crystal; space group; case; functional; remark; result
amorphous InGaZnO4 of low density (5.53 g/cm³); -; "Zn atom (bonded to 4 O; 3.67 Å from the defect) at an O vacancy (charge +2; the missing O was bonded to 3 In; nearest metals In at 2.3 Å, In at 2.4 Å, In at 3.0 Å, Ga at 3.5 Å and In at 3.6 Å)"; LAK on r2SCAN geometries; "such values missed their lab check; a learned potential made the glass; includes a lasting rearrangement of the glass"; quadrupole coupling C_Q of ⁶⁷Zn -29.8 MHz
gas-phase dissociative electron attachment e⁻ + InMe2(CH2SiMe3) → InMe(CH2SiMe3) + CH3⁻; -; -; r2SCAN-D4//ωB97X-D3(BJ); not checked against measurements; thermochemical threshold energy at 0 K 2.54 eV
4H-SiC; P63mc; Mg on Si's site next to a vacancy of Si, 4H polytype, charge +1, spin 3/2, on the quasi-cubic site of Si and the quasi-cubic site of Si, about C1 symmetry, nucleus: Si with 4 C at 1.86 to 1.88 Å, 1.86 Å from the atom with the most spin; r2SCAN on HSE06 geometries; "a state with opposed spins is lower; the ground state is unsure; the isotropic part lacks core polarization"; "isotropic ²⁹Si hyperfine coupling a 10.6 MHz; axial ²⁹Si hyperfine coupling b (A∥ = a + 2b) 0.50 MHz"
gaseous P(NMe2)2; -; name: bis(dimethylamido)phosphorus; ωB97X-D3(BJ); -; "Hirshfeld charge on the P atom 0.07 e; Hirshfeld charge on each dimethylamido ligand -0.04 e; Hirshfeld spin population on the P atom 0.68; Hirshfeld spin population on each dimethylamido ligand 0.16"
gaseous Ru(Me-amd)(CO)⁻; -; triplet, anion of: carbonyl(N,N'-dimethylacetamidinato)ruthenium; B2GP-PLYP-D3(BJ)//ωB97X-D3(BJ); the singlet is spin-contaminated, so the true gap may differ much; electronic energy of the singlet relative to the triplet 0.28 eV
gas-phase reaction Y(NiPr2)3 → YH(NiPr2)2 + iPrN=CMe2; -; -; ωB97M-V//PBE0-D3(BJ); not checked against measurements; "reaction enthalpy at 298 K 178.8 kJ/mol; Gibbs energy of reaction at 298 K and 1 bar 112 kJ/mol; Gibbs energy of reaction at 500 K and 1 bar 65 kJ/mol; Gibbs energy of reaction at 700 K and 1 bar 18 kJ/mol"
HfCp2Cl2 adsorbed on bare RuO2(110); -; coverage 0.85 per nm², intact; r2SCAN+rVV10; "the slab's magnetism is unchecked; the slab's magnetism is probably much exaggerated; at best metastable, as a reacted form is lower in r2SCAN+rVV10"; "deformation energy of the surface 0.14 eV; deformation energy of the adsorbate 0.06 eV; interaction energy of the deformed adsorbate and surface -2.39 eV; nonlocal dispersion term of the adsorption energy -0.78 eV"
amorphous In-Ga oxide (In:Ga = 1:1); -; "O atom (bonded to 3 In and 1 Ga; 2.77 Å from the defect) at an O vacancy holding one H (charge +1; as H on metal; the missing O was bonded to 2 In and 2 Ga; nearest metals In at 2.2 Å, Ga at 2.4 Å, Ga at 2.4 Å, In at 2.8 Å and Ga at 3.4 Å)"; DFT-r2SCAN; "such values missed their lab check; a learned potential made the glass"; "quadrupole coupling C_Q of ¹⁷O 2.42 MHz; field-gradient asymmetry η 0.71"